| formula | symmetry | system | observed | theory | result |
|---|---|---|---|---|---|
| Li13Co6RuO20 | P1 | - | - | r²SCAN+U | magnetic moment per atom 0.00 μB per atom |
| CsRuO₂ | I-42d | - | - | r2SCAN | largest atomic magnetic moment 1.35 μB; volume magnetization μ0M 0.00 T; absolute spin polarisation at the Fermi level 0.0 %; FM stabilisation energy against the most favourable competing order -115 meV per magnetic atom |
| Cs₂LaLuO₄ | P-3m1 | - | - | r²SCAN+rVV10 | formation energy per atom -2.87 eV atom⁻¹ |
| Li₂MnSe₂Cl | P-3m1 | - | - | r2SCAN | formation energy per atom -1.36 eV atom⁻¹ |
| β-copper pyrophosphate | - | - | - | vdW-DF3-opt2 | calculated minimum direct band gap 0.85 eV |
| KSnP | P6₃mc | - | - | PBE | calculated energy gap 0.77 eV |
| Rb2VO(P2O7) | Pnma | - | - | r²SCAN+U | calculated minimum direct band gap 2.74 eV |
| potassium phosphide | P6₃/mmc | gap: G0W0, wavelength: 589, thickness: 500 | - | r²SCAN+rVV10 with independent particles and G0W0's gap | polarization-dependent absorption edge shift 0.17 eV; abs. coeff. (589 nm) 10.83 per μm; photovoltaic efficiency limit for an absorber thickness of 500 nm 29.3 %; electronic contribution to the relative permittivity at the independent-particle level 5.69 |
| CoGeTe | P21/c | - | - | r2SCAN | ρ 7.99 g/cm³; formation energy with respect to competing phases 11 meV per atom; atomisation energy per atom 3.75 eV atom⁻¹ |
| tetragonal strontium molybdate | - | - | formation enthalpy = -1544 kJ/mol | r²SCAN+rVV10 | formation energy per atom -2.81 eV atom⁻¹ |
| bismuth oxyselenide | I4/mmm | - | - | HSE06 | calculated energy gap 1.09 eV |
| Rb₂AgGaF₆ | Fm-3m | - | - | r2SCAN | magnetic moment per atom 0.00 μB per atom |
| orthorhombic perovskite strontium zirconate | Pnma | - | - | r2SCAN | ε∞ (r2SCAN) 4.25 |
| K₂FeIO₆ | Fm-3m | - | - | r2SCAN | magnetic moment per atom 0.00 μB per atom |
| PdTe₂Cl₆ | P-1 | - | - | HSE06 with spin-orbit coupling | calculated energy gap 2.05 eV |
| K₃NiO₂(O₂)₂ | C2/c | - | - | r2SCAN | cell volume per atom 18.7 Å^3/atom |